Computed values

## Ge1 Se1 Sn2 Te2(11-20) slab in P3m1, 4.3 Å film
DFT-PBE results
ionisation energy: 4.8 eV

## Ge1 Si1 Ti1(001) slab in C2/c, 6.5 Å film
DFT-PBEsol results
⟨dNN⟩: 2.570 Å
z_max − z_min of the slab's atomic positions: 4.666 Å
shortest interatomic contact: 2.485 Å

## Ge5 Si3 in Cm
DFT-HSE06 results
computed widest band gap in the vicinity of the Fermi level: 0.883 eV
computed HOMO-LUMO gap: 0.883 eV

## LiIrGa2 in Fm-3m, (110) surface, 8.5 Å film
DFT-r2SCAN results
N(E) within ~0.2 eV of EF: 0.379 states/eV per atom

## Mg1 O3 Ti1 in C2/m
DFT-PBEsol results
mh* (harmonic average over directions): 2.157 m0
shear modulus (VRH average): 68.26 GPa
VRH Young's modulus: 179.2 GPa
Poisson's ratio from the Hill-averaged bulk and shear moduli: 0.312
polycrystalline longitudinal elastic wave velocity vl: 8.079 km/s
measured: Mg1 O3 Ti1 (ilmenite structure, R-3): longitudinal speed of sound = 8.38 km/s (polycrystal)

## CrTaO4 in Cmmm
DFT-PBEsol results
atomic volume: 11 Å³ per atom

## baddeleyite-type TiO2 in P21/c, (001) surface, 7.5 Å film
DFT-PBE results
γ_surf: 0.5 J m⁻²
measured: TiO2 (rutile, P42/mnm): mean surface energy = 2.2 J/m² (calorimetry)

## Ba2 O6 Pb1 Sn1(100) slab in I4/m, 11.8 Å film
DFT-r2SCAN results
⟨dNN⟩: 2.165 Å
z_max − z_min of the slab's atomic positions: 11.33 Å
shortest interatomic contact: 1.948 Å

## Hf1 S4 Zr1, nanosheet
DFT-HSE06 results
CBM depth below vacuum: 5.0 eV

## C2 Ge1 Si3(100) slab in I-4m2, 4.9 Å film
DFT-PBE results
work function φ: 5.0 eV

## Al1 Ga1 In2 P4 in Cm
DFT-HSE06 results
computed bandgap energy: 2.1 eV
measured: Al0.25Ga0.25In0.5P (alloy, F-43m): band gap = 2.25 eV (disordered alloy, at direct-indirect crossover composition)

## chalcopyrite CuInTe2(110) slab, 4.4 Å film
DFT-HSE06 results
computed bandgap energy: 1.7 eV
measured: bulk CuInTe2 (chalcopyrite, I-42d): band gap = 0.95 eV (298 K)

## Mn1 O4 V1(100) slab in Cmmm, 6.3 Å film
DFT-PBEsol results
⟨dNN⟩: 1.802 Å
z_max − z_min of the slab's atomic positions: 5.871 Å
shortest interatomic contact: 1.719 Å

## Ag1 Au2 Hf1 Zr5(100) slab in Fmm2, 6.9 Å film
DFT-PBEsol results
N(E) within ~0.2 eV of EF: 1.406 states/eV per atom

## Bi3 Se4 in R-3m, nanosheet, 1 layer
DFT (LDA) results
formation energy: -0.3 eV/atom

## Al1 In1 N3 Sc1 in P3m1, neutral H_{i}, 24-atom cell, from the pure elements
DFT-PBE results
formation energy: 2.0 eV

## fcc Ti(001) slab, 18.3 Å film
spline MEAM (force field) results
γ_surf: 1.5 J m⁻²
measured: Ti (P63/mmc): mean surface energy = 1.7 J/m²

## InAl4P3As2 in Imm2, (100) surface, 4.0 Å film
DFT (LDA) results
CBM depth below vacuum: 3.9 eV

## Ge2 N2 O1(010) slab in Cmc2_1, 11.7 Å film
DFT-PBE results
⟨dNN⟩: 1.790 Å
z_max − z_min of the slab's atomic positions: 10.33 Å
shortest interatomic contact: 1.731 Å

## Ni1 Se2 in Pa-3, P_{Se}, 1 in 16
DFT-PBE results
remark: doubtful: it includes the strain energy of another functional's geometry
ΔE_sub: -0.1 eV

## O6 Pb2 Ti1 Zr1 in P4mm, Bi_{Zr}, 1 in 4
DFT-PBEsol results
computed widest band gap in the vicinity of the Fermi level: 0.685 eV
computed HOMO-LUMO gap: 0.153 eV

## Cd4 Se1 Te3 in P6_3mc
bond-order (force field) results
E_mix (ref. CdTe and CdSe, both P63mc): 6.383 meV/atom

## B1 La1 N1 Ni1(100) slab in P4/nmm, 7.4 Å film
DFT (LDA) results
⟨dNN⟩: 1.831 Å
z_max − z_min of the slab's atomic positions: 5.529 Å
shortest interatomic contact: 1.382 Å

## Mo1 Nb3 W2 in P3m1
DFT-PBE results
computed bandgap energy: 0.0 eV